formula  case  theory  remark  electron affinity [eV]
Zr2P2ClBr  sheet  AM05  doubtful  3.86
Bi₂Sb₂Te₃Se₃  2D slab, -1.6% biaxial strain in its plane  HSE06@PBE  -  4.52
BiSbTe₃  2D slab, +1.5% biaxial strain in its plane  r²SCAN+D4  doubtful  4.50
hafnium nitride bromide (HfNBr)  2D slab  PBEsol  -  4.15
AsSbSTe2  sheet  PBE+D3(BJ)  doubtful: the k-points may have missed a band edge, or a crossing of bands  5.00
cobalt chloride (CoCl₂)  2D slab, +1% uniaxial strain along a shortest lattice vector  WC  -  6.09
platinum diselenide (PtSe₂)  2D slab  PBEsol  -  4.35
AgPb₄O₄Cl  2D slab, +1% biaxial strain in its plane  PBEsol  -  2.85
lead sulfide (PbS)  2D slab, on the lattice of PbSe  HSE06@PBE  -  2.91
zirconium disulfide (ZrS₂)  2D slab  r2SCAN  -  5.27
ZrPtSe₂Te₂  2D slab  revTPSS  doubtful  4.52
W₃S₅Te  2D slab  PBE  doubtful  3.37